Relaxed structures from a DFT study of CH3 adsorbed on Ru(0001) precovered with 11.8 F per nm²

They can include metastable forms and reference structures, such as a clean host or a free molecule. Learned potentials proposed many of the starting structures, and made any amorphous part.

A slab (CF12H3Ru64), relaxed in rev-vdW-DF2 with the first 32 atoms held:
80
Lattice="10.8425 0 0 -5.4212 9.3898 0 0 0 22.5" pbc="T T F"
Ru 0 1.565 6
Ru 2.711 1.565 6
Ru 5.421 1.565 6
Ru 8.132 1.565 6
Ru -1.355 3.912 6
Ru 1.355 3.912 6
Ru 4.066 3.912 6
Ru 6.777 3.912 6
Ru -2.711 6.26 6
Ru 0 6.26 6
Ru 2.711 6.26 6
Ru 5.421 6.26 6
Ru -4.066 8.607 6
Ru -1.355 8.607 6
Ru 1.355 8.607 6
Ru 4.066 8.607 6
Ru 1.355 0.783 8.138
Ru 4.066 0.783 8.138
Ru 6.777 0.783 8.138
Ru 9.487 0.783 8.138
Ru 0 3.13 8.138
Ru 2.711 3.13 8.138
Ru 5.421 3.13 8.138
Ru 8.132 3.13 8.138
Ru -1.355 5.477 8.138
Ru 1.355 5.477 8.138
Ru 4.066 5.477 8.138
Ru 6.777 5.477 8.138
Ru -2.711 7.825 8.138
Ru 0 7.825 8.138
Ru 2.711 7.825 8.138
Ru 5.421 7.825 8.138
Ru 0.002 1.564 10.278
Ru 2.711 1.569 10.269
Ru 5.424 1.572 10.292
Ru 8.135 1.567 10.27
Ru -1.355 3.909 10.27
Ru 1.361 3.908 10.272
Ru 4.07 3.912 10.274
Ru 6.778 3.912 10.272
Ru -2.715 6.254 10.291
Ru 0.001 6.256 10.286
Ru 2.72 6.255 10.292
Ru 5.424 6.257 10.274
Ru -4.069 8.605 10.27
Ru -1.356 8.608 10.282
Ru 1.359 8.609 10.286
Ru 4.073 8.605 10.272
Ru 1.373 0.772 12.326
Ru 4.056 0.783 12.327
Ru 6.79 0.784 12.335
Ru 9.479 0.778 12.322
Ru 0 3.139 12.322
Ru 2.71 3.127 12.338
Ru 5.424 3.133 12.345
Ru 8.137 3.127 12.334
Ru -1.35 5.465 12.335
Ru 1.356 5.469 12.326
Ru 4.069 5.476 12.346
Ru 6.775 5.474 12.345
Ru -2.716 7.833 12.327
Ru -0.002 7.826 12.332
Ru 2.718 7.828 12.326
Ru 5.424 7.827 12.338
F 2.656 0.028 13.942
F 8.169 0.04 13.933
F 5.416 0.162 13.914
F -0.012 4.644 13.933
F -1.499 6.964 13.914
F 1.487 6.967 13.913
C 0.004 1.563 14.094
F 5.422 3.003 14.222
F 2.623 3.081 14.235
F 8.22 3.079 14.232
F 3.953 5.543 14.223
F 6.887 5.54 14.222
F 5.421 7.925 14.235
H 9.969 1.037 14.519
H 0.896 1.069 14.524
H -0.016 2.585 14.518

A slab (CF12H3Ru64), relaxed in rev-vdW-DF2 with the first 32 atoms held:
80
Lattice="10.8425 0 0 -5.4212 9.3898 0 0 0 22.5" pbc="T T F"
Ru 0 1.565 6
Ru 2.711 1.565 6
Ru 5.421 1.565 6
Ru 8.132 1.565 6
Ru -1.355 3.912 6
Ru 1.355 3.912 6
Ru 4.066 3.912 6
Ru 6.777 3.912 6
Ru -2.711 6.26 6
Ru 0 6.26 6
Ru 2.711 6.26 6
Ru 5.421 6.26 6
Ru -4.066 8.607 6
Ru -1.355 8.607 6
Ru 1.355 8.607 6
Ru 4.066 8.607 6
Ru 1.355 0.783 8.138
Ru 4.066 0.783 8.138
Ru 6.777 0.783 8.138
Ru 9.487 0.783 8.138
Ru 0 3.13 8.138
Ru 2.711 3.13 8.138
Ru 5.421 3.13 8.138
Ru 8.132 3.13 8.138
Ru -1.355 5.477 8.138
Ru 1.355 5.477 8.138
Ru 4.066 5.477 8.138
Ru 6.777 5.477 8.138
Ru -2.711 7.825 8.138
Ru 0 7.825 8.138
Ru 2.711 7.825 8.138
Ru 5.421 7.825 8.138
Ru 0.001 1.561 10.265
Ru 2.712 1.565 10.283
Ru 5.424 1.569 10.272
Ru 8.134 1.562 10.262
Ru -1.351 3.913 10.291
Ru 1.353 3.911 10.285
Ru 4.071 3.908 10.254
Ru 6.774 3.905 10.275
Ru -2.71 6.257 10.29
Ru 0.004 6.258 10.296
Ru 2.711 6.263 10.286
Ru 5.419 6.258 10.284
Ru -4.067 8.607 10.291
Ru -1.354 8.611 10.292
Ru 1.356 8.603 10.291
Ru 4.07 8.608 10.267
Ru 4.073 0.807 12.341
Ru 6.762 0.809 12.341
Ru 9.489 0.783 12.272
Ru 2.727 3.137 12.33
Ru 5.416 3.145 12.337
Ru 8.106 3.13 12.346
Ru -1.365 5.468 12.329
Ru 1.357 5.472 12.338
Ru 4.061 5.452 12.335
Ru 6.755 5.469 12.328
Ru -2.722 7.833 12.312
Ru 0.005 7.832 12.328
Ru 1.383 0.785 12.361
Ru 0.017 3.144 12.355
Ru 2.706 7.807 12.354
Ru 5.431 7.795 12.366
F 5.504 0.146 13.947
F 0.162 1.645 13.912
F 8.081 1.594 13.925
F 0.149 4.549 13.944
F 8.14 4.547 13.943
F 1.522 7.023 13.938
F -1.36 7.051 13.909
F 4.075 8.407 13.916
F 2.66 0.198 13.954
F 6.568 6.961 13.96
F 2.54 3.1 14.225
F 3.979 5.61 14.226
C 5.531 3.176 14.449
H 6.25 2.427 14.801
H 4.514 2.953 14.798
H 5.825 4.181 14.782

A slab (CF12H3Ru64), relaxed in rev-vdW-DF2 with the first 32 atoms held:
80
Lattice="10.8425 0 0 -5.4212 9.3898 0 0 0 22.5" pbc="T T F"
Ru 0 1.565 6
Ru 2.711 1.565 6
Ru 5.421 1.565 6
Ru 8.132 1.565 6
Ru -1.355 3.912 6
Ru 1.355 3.912 6
Ru 4.066 3.912 6
Ru 6.777 3.912 6
Ru -2.711 6.26 6
Ru 0 6.26 6
Ru 2.711 6.26 6
Ru 5.421 6.26 6
Ru -4.066 8.607 6
Ru -1.355 8.607 6
Ru 1.355 8.607 6
Ru 4.066 8.607 6
Ru 1.355 0.783 8.138
Ru 4.066 0.783 8.138
Ru 6.777 0.783 8.138
Ru 9.487 0.783 8.138
Ru 0 3.13 8.138
Ru 2.711 3.13 8.138
Ru 5.421 3.13 8.138
Ru 8.132 3.13 8.138
Ru -1.355 5.477 8.138
Ru 1.355 5.477 8.138
Ru 4.066 5.477 8.138
Ru 6.777 5.477 8.138
Ru -2.711 7.825 8.138
Ru 0 7.825 8.138
Ru 2.711 7.825 8.138
Ru 5.421 7.825 8.138
Ru 2.715 6.259 10.248
Ru 0.004 1.554 10.266
Ru 2.721 1.556 10.283
Ru 5.431 1.558 10.268
Ru 8.134 1.561 10.3
Ru -1.362 3.907 10.276
Ru 1.357 3.93 10.289
Ru 4.069 3.918 10.271
Ru 6.78 3.912 10.272
Ru -2.715 6.259 10.27
Ru 0.013 6.262 10.291
Ru 5.428 6.258 10.294
Ru -4.062 8.601 10.276
Ru -1.347 8.605 10.267
Ru 1.354 8.601 10.271
Ru 4.066 8.603 10.271
Ru 1.361 0.783 12.315
Ru 4.068 0.777 12.334
Ru 6.782 0.788 12.346
Ru 9.519 0.754 12.332
Ru 0.002 3.118 12.296
Ru 2.697 3.112 12.293
Ru 5.393 3.124 12.321
Ru 3.974 5.444 12.32
Ru -1.312 5.486 12.303
Ru -2.701 7.815 12.329
Ru 2.701 7.827 12.326
Ru 0.003 7.853 12.347
Ru 5.412 7.908 12.328
Ru 8.117 3.18 12.363
Ru 1.329 5.428 12.442
Ru 6.863 5.414 12.357
F 5.461 6.279 13.754
F 1.508 2.294 13.933
F 9.355 2.262 13.901
F 7.703 4.483 14.03
F 2.776 4.96 13.983
F 5.383 9.255 13.958
F 3.928 0.85 14.209
F 6.901 0.888 14.222
F 5.274 3.265 14.203
C 0.002 5.138 14.18
F -2.834 7.718 14.221
F 2.831 7.766 14.216
F -0.005 7.909 14.237
H -1.043 5.529 14.356
H 0.07 4.134 14.628
H 0.616 5.857 14.749

A slab (CF12H3Ru64), relaxed in rev-vdW-DF2 with the first 32 atoms held:
80
Lattice="10.8425 0 0 -5.4212 9.3898 0 0 0 22.5" pbc="T T F"
Ru 0 1.565 6
Ru 2.711 1.565 6
Ru 5.421 1.565 6
Ru 8.132 1.565 6
Ru -1.355 3.912 6
Ru 1.355 3.912 6
Ru 4.066 3.912 6
Ru 6.777 3.912 6
Ru -2.711 6.26 6
Ru 0 6.26 6
Ru 2.711 6.26 6
Ru 5.421 6.26 6
Ru -4.066 8.607 6
Ru -1.355 8.607 6
Ru 1.355 8.607 6
Ru 4.066 8.607 6
Ru 1.355 0.783 8.138
Ru 4.066 0.783 8.138
Ru 6.777 0.783 8.138
Ru 9.487 0.783 8.138
Ru 0 3.13 8.138
Ru 2.711 3.13 8.138
Ru 5.421 3.13 8.138
Ru 8.132 3.13 8.138
Ru -1.355 5.477 8.138
Ru 1.355 5.477 8.138
Ru 4.066 5.477 8.138
Ru 6.777 5.477 8.138
Ru -2.711 7.825 8.138
Ru 0 7.825 8.138
Ru 2.711 7.825 8.138
Ru 5.421 7.825 8.138
Ru -0.004 1.565 10.288
Ru 2.707 1.573 10.283
Ru 5.421 1.573 10.268
Ru 8.133 1.564 10.289
Ru -1.351 3.905 10.281
Ru 1.355 3.91 10.285
Ru 4.065 3.913 10.255
Ru 6.769 3.908 10.268
Ru -2.715 6.256 10.282
Ru 0.008 6.255 10.299
Ru 2.712 6.262 10.285
Ru 5.413 6.259 10.283
Ru -4.08 8.615 10.279
Ru -1.354 8.613 10.282
Ru 1.364 8.607 10.281
Ru 4.064 8.611 10.288
Ru 1.386 0.773 12.346
Ru 4.061 0.798 12.334
Ru 6.736 0.794 12.328
Ru 9.495 0.778 12.329
Ru 2.726 3.133 12.337
Ru 5.442 3.119 12.329
Ru 8.102 3.159 12.327
Ru -1.381 5.483 12.321
Ru 4.071 5.463 12.337
Ru 6.761 5.474 12.335
Ru -2.715 7.828 12.3
Ru -0.017 7.843 12.321
Ru 5.445 7.803 12.347
Ru 0.007 3.163 12.359
Ru 1.353 5.478 12.366
Ru 2.686 7.803 12.358
F 5.44 0.089 13.939
F -1.348 2.36 13.901
F 8.067 4.635 13.938
F -1.341 7.034 13.909
F -5.402 9.378 13.915
F 2.704 9.377 13.901
F 2.715 0.304 13.959
F 0.302 4.516 13.966
F 1.654 6.875 13.964
F 6.509 6.882 13.96
F 2.591 3.065 14.234
F 4.058 5.613 14.234
C 5.654 2.999 14.435
H 4.756 2.476 14.792
H 6.563 2.476 14.77
H 5.655 4.039 14.793

A slab (CF12H3Ru64), relaxed in rev-vdW-DF2 with the first 32 atoms held:
80
Lattice="10.8425 0 0 -5.4212 9.3898 0 0 0 22.5" pbc="T T F"
Ru 0 1.565 6
Ru 2.711 1.565 6
Ru 5.421 1.565 6
Ru 8.132 1.565 6
Ru -1.355 3.912 6
Ru 1.355 3.912 6
Ru 4.066 3.912 6
Ru 6.777 3.912 6
Ru -2.711 6.26 6
Ru 0 6.26 6
Ru 2.711 6.26 6
Ru 5.421 6.26 6
Ru -4.066 8.607 6
Ru -1.355 8.607 6
Ru 1.355 8.607 6
Ru 4.066 8.607 6
Ru 1.355 0.783 8.138
Ru 4.066 0.783 8.138
Ru 6.777 0.783 8.138
Ru 9.487 0.783 8.138
Ru 0 3.13 8.138
Ru 2.711 3.13 8.138
Ru 5.421 3.13 8.138
Ru 8.132 3.13 8.138
Ru -1.355 5.477 8.138
Ru 1.355 5.477 8.138
Ru 4.066 5.477 8.138
Ru 6.777 5.477 8.138
Ru -2.711 7.825 8.138
Ru 0 7.825 8.138
Ru 2.711 7.825 8.138
Ru 5.421 7.825 8.138
Ru 0.013 1.567 10.262
Ru 2.715 1.562 10.271
Ru 5.421 1.565 10.267
Ru 8.142 1.57 10.257
Ru -1.347 3.911 10.267
Ru 1.368 3.907 10.311
Ru 4.072 3.905 10.269
Ru 6.793 3.905 10.313
Ru -2.711 6.261 10.267
Ru 0.001 6.267 10.263
Ru 2.711 6.264 10.259
Ru 5.426 6.261 10.257
Ru -4.073 8.6 10.271
Ru -1.35 8.605 10.277
Ru 1.35 8.6 10.271
Ru 4.078 8.606 10.275
Ru 4.097 0.749 12.309
Ru 1.364 0.778 12.333
Ru 6.83 0.801 12.307
Ru 9.515 0.764 12.285
Ru -0.07 3.102 12.341
Ru -1.361 5.497 12.32
Ru 4.019 5.481 12.307
Ru 1.339 5.582 12.313
Ru 6.736 5.566 12.342
Ru -2.708 7.835 12.31
Ru 2.738 7.833 12.302
Ru 2.838 3.058 12.356
Ru 5.346 3.103 12.351
Ru 8.27 3.073 12.354
Ru 0.04 7.839 12.408
Ru 5.431 7.771 12.424
F 1.392 3.847 13.725
F 6.834 3.823 13.735
F 4.097 2.608 14.007
F -1.305 2.658 14.016
F 6.125 6.551 14.038
F 1.205 6.924 13.982
F -0.557 9.116 13.964
C 4.161 8.675 14.085
F 1.36 0.932 14.236
F 7.073 1.027 14.201
F -1.333 5.438 14.214
F 3.77 5.408 14.201
F -2.66 7.887 14.193
H 9.414 0.351 14.385
H 3.272 8.111 14.456
H 5.017 8.342 14.699
